Calculated properties

compound	symmetry	functional	remark	calculated band gap [eV]
ZnC₃O₃N₅H₅	No. 9	an optimally tuned hybrid with spin-orbit coupling	-	7.82
HoZnAsO	R-3m	hybrid DFT (HSE06)	4f levels left out	1.33
Zn₃Al₂Te₆	No. 146	DD-r2SCANH with spin-orbit coupling	-	2.58
Al2C4As2N2H16S7	C2/c	hybrid DFT (HSE06)	-	3.80
beta-lithium sulphate	-	DD-r2SCANH	-	11.24
dilithium diselenide (Li₂Se₂)	No. 194	DFT (r2SCAN)	-	0.48
LaRhS₃	No. 62	hybrid DFT (HSE06)	-	1.27
Gd₂BiI₂	No. 164	hybrid DFT (HSE06)	-	0.00
Zn₂PbSiAs₄	No. 82	hybrid DFT (HSE06)	-	0.65
Nd2Ta3Si4	P21/c	DFT (r2SCAN)	4f levels left out	0.00
Ca₃MgSe₄	No. 123	hybrid DFT (HSE06)	-	2.95
Na₄PbSi₂Se₆	No. 5	r2SCAN+rVV10	-	2.37
Lu₂AgHg	No. 225	r2SCAN+rVV10	-	0.00
Cu₂ZnSiSe₂S₂	No. 5	hybrid DFT (HSE06)	-	2.06
Ag₂ZnSiSe₃S	No. 8	hybrid DFT (HSE06)	-	1.52
Ba3Sn2	P43212	hybrid DFT (HSE06)	-	0.75